intermetallic Pd6Au2Mg3Cd (I4mm), lattice fixed to that of Pd6Au2Zn3Cd by r2SCAN+rVV10 → density of states within about 0.4 eV of the Fermi energy 0.228 states/eV per atom
MgAu2SiSe4 (Pmn21) by DFT-HSE06 → calculated E_g 2.1 eV
intermetallic VPd (P4/mmm) by revTPSS → V/N 14 Å^3/atom
intermetallic AuZn5 (P-62m), at a pressure of 10 GPa by DFT-r2SCAN → relative volume variation -7.136 %
S3 Se3 Sn4 Zn2 (P3m1) by r2SCAN+SOC → formation enthalpy -0.5 eV/atom
titanium ruthenium oxide TiRu3O8 (Immm) by PBEsol+DMFT → largest screened d-shell local moment in the paramagnetic phase 0.938 μ_B, maximum equal-time d-shell moment 1.832 μ_B, effective mass enhancement 1.924
Cs1 La1 Se1 Te1 (R3m) by DFT-PBEsol → G_VRH 15.40 GPa, Hill Young's modulus E_H 39.43 GPa, C11 49.80 GPa, C12 20.39 GPa, C13 18.82 GPa
RbNaAu4P2 (I-4) by DFT-r2SCAN → formation enthalpy -0.3 eV/atom